Calculations on cubic SrVO3 (Pm-3m) (-1% biaxial strain in the (110) plane) with LDA yield a D(E) averaged from about 0.2 eV below to about 0.2 eV above E_F of 0.330 states/eV per atom.

With PBEsol, we obtain for Hg4PTe2Br (Pmm2) a D(E) averaged from about 0.2 eV below to about 0.2 eV above E_F of 0.012 states/eV per atom.

With PBEsol, we obtain for ordered W0.75Mo0.25 (R-3m) a D(E) averaged from about 0.2 eV below to about 0.2 eV above E_F of 0.489 states/eV per atom, an avg. Fermi velocity v_F of 7.859 10⁵ m/s, a directionally averaged bare plasma frequency of 7.775 eV, an in-plane Drude plasma frequency of 7.730 eV, an ω_p ∥ c of 7.864 eV and a (ρλ)_avg over directions of 7.736 10⁻¹⁶ Ω m².

With PBE, we obtain for ScCo3B2 (P6/mmm) (under biaxial strain of +0.75% in the (11-20) plane) a D(E) averaged from about 0.2 eV below to about 0.2 eV above E_F of 0.573 states/eV per atom, a strain energy of 1.614 meV per atom and an average in-plane normal stress (+ tensile, − compressive) of 3.246 GPa.